Formula	Symmetry	Case	Method	Calculated width of the largest electronic gap close to EF [eV]	Calculated E_LUMO − E_HOMO [eV]	Total spin moment ms of the cell [Bohr magnetons]	Highest spin moment of any atom [Bohr magnetons]
magnesite (MgCO3)	R-3c	N substituting for O, 1 in 18	HSE06@PBE	3.194	3.097	1	0.288